Formula, Symmetry, Method, Formation energy [eV/atom]
Ca4Ti5N9, C2/m, r2SCAN, -1.64
CH2BN, Pmm2, r²SCAN+rVV10, -0.67
thorium manganese germanide (ThMn₂Ge₂), I4/mmm, r2SCAN, -0.60
lithium palladium carbide (Li₂PdC₂), P3̄m1, HSE06, -0.13
Ru₃RhSb₉Te₃, R3, r2SCAN, -0.34
V₂WRe intermetallic, P4/mmm, r2SCAN, -0.29
ZnInGa2, P42/mnm, r2SCAN, 0.16
Y₃InO₄Br₂, P4/mmm, r2SCAN, -2.94